Calculated properties

a free-standing (110) film of 8 cation layers cut from polar orthorhombic (Pca21) HfO2, polar axis c, with 1 × (O replaced by 2 Cl) on each face per 36 Å² cell
functional: r2SCAN+rVV10
remark: not checked against measurements
mean cation–anion bond length in cation layer 1 (numbered from the surface, average of the two faces): 2.155 angstrom
mean cation–anion bond length in cation layer 2 (numbered from the surface, average of the two faces): 2.123 angstrom
mean cation–anion bond length in cation layer 3 (numbered from the surface, average of the two faces): 2.128 angstrom
mean cation–anion bond length in cation layer 4 (numbered from the surface, average of the two faces): 2.128 angstrom

a free-standing (010) film of 6 cation layers cut from polar orthorhombic (Pca21) Hf0.5Zr0.5O2, polar axis c, Hf and Zr in alternate planes, with 3 H2O taken up on each face per 27 Å² cell
functional: r2SCAN+rVV10
remark: not checked against measurements
mean cation–anion bond length in cation layer 1 (numbered from the surface, average of the two faces): 2.135 angstrom
mean cation–anion bond length in cation layer 2 (numbered from the surface, average of the two faces): 2.141 angstrom
mean cation–anion bond length in cation layer 3 (numbered from the surface, average of the two faces): 2.140 angstrom

unsupported (100) nanosheet comprising 6 cationic layers of antipolar Pbca-ZrO2, indexed on a 10.1 × 5.3 × 5.1 Å cell, with 1 × (O replaced by 2 Cl) on each face per 27 Å² cell
functional: r2SCAN+rVV10
remark: not checked against measurements
mean cation–anion bond length in cation layer 1 (numbered from the surface, average of the two faces): 2.219 angstrom
mean cation–anion bond length in cation layer 2 (numbered from the surface, average of the two faces): 2.151 angstrom
mean cation–anion bond length in cation layer 3 (numbered from the surface, average of the two faces): 2.150 angstrom

10-cation-layer rutile (P42/mnm) TiO2(001) slab in vacuum, 2×2 cell, with 4 NH3 taken up on each face per 84 Å² cell
functional: r2SCAN+rVV10
remark: not checked against measurements
mean cation–anion bond length in cation layer 1 (numbered from the surface, average of the two faces): 1.869 angstrom
mean cation–anion bond length in cation layer 2 (numbered from the surface, average of the two faces): 1.927 angstrom
mean cation–anion bond length in cation layer 3 (numbered from the surface, average of the two faces): 1.932 angstrom
mean cation–anion bond length in cation layer 4 (numbered from the surface, average of the two faces): 1.941 angstrom
mean cation–anion bond length in cation layer 5 (numbered from the surface, average of the two faces): 1.941 angstrom

freestanding (0001)-oriented film of wurtzite GaN (P63mc, 6 cation layers thick), 2×2 cell, with 3 × (F⁻ added on the positive face and H⁺ added on the negative face) per 35 Å² cell
functional: r2SCAN+rVV10
remark: not checked against measurements
mean nearest-neighbor cation–anion distance in cation layer 1 from the polarization's positive face: 1.981 angstrom
mean nearest-neighbor cation–anion distance in cation layer 2 from the polarization's positive face: 1.950 angstrom
mean nearest-neighbor cation–anion distance in cation layer 3 from the polarization's positive face: 1.948 angstrom
mean nearest-neighbor cation–anion distance in cation layer 4 from the polarization's positive face: 1.948 angstrom
mean nearest-neighbor cation–anion distance in cation layer 5 from the polarization's positive face: 1.949 angstrom
mean nearest-neighbor cation–anion distance in cation layer 6 from the polarization's positive face: 1.937 angstrom

4-cation-layer rutile (P42/mnm) SnO2(110) slab in vacuum, bare
functional: r2SCAN+rVV10
remark: not checked against measurements
mean cation–anion bond length in cation layer 1 (numbered from the surface, average of the two faces): 2.052 angstrom
mean cation–anion bond length in cation layer 2 (numbered from the surface, average of the two faces): 2.062 angstrom

a free-standing (010) film of 3 cation layers cut from β (C2/m) Ga2O3, indexed on a 12.2 × 3.0 × 5.8 Å cell, bare
functional: r2SCAN+rVV10
remark: not checked against measurements; the film left that phase as it relaxed, and what it became depends on the search
mean cation–anion bond length in cation layer 1 (numbered from the surface, average of the two faces): 1.867 angstrom
mean cation–anion bond length in cation layer 2 (numbered from the surface, average of the two faces): 1.912 angstrom